Computed values

compound	space group	case	method	remark	result	measured
TaNbP2	Imm2	-	PET-MAD-S 1.6 (machine-learned potential)	-	shear modulus (Hill average) 97.83 GPa; Young's modulus (Hill average) 246.4 GPa; Poisson's ratio (Hill average) 0.259; longitudinal speed of sound in a polycrystal 5.849 km/s; transverse speed of sound in a polycrystal 3.335 km/s; elastic Debye temperature 439.3 K	-
CdSnMgO$_3$	Pmm2, #25	P = 12 GPa	DFT (r2SCAN)	-	density 6.893 g/cm³; mean distance to the nearest neighbour 2.086 Å; shortest distance from Mg to its first shell of neighbours 1.903 Å; longest distance from Mg to its first shell of neighbours 2.228 Å; change in volume -29.58 %	-
CoNiSi$_2$	P2$_1$, #4	uniaxial strain ∥ [100]: -3.6%	DFT-PBEsol	-	lattice constant a 4.255 Å; lattice constant b 4.472 Å; lattice constant c 4.478 Å; density 6.774 g/cm³; mean distance to the nearest neighbour 2.285 Å; shortest distance from Ni to its first shell of neighbours 2.287 Å	-
cubic perovskite BZO	-	+1.5% equibiaxial strain in (001)	DFT (LDA)	doubtful	static dielectric constant 81.9	unstrained BaZrO3 (cubic perovskite, Pm-3m): static permittivity = 43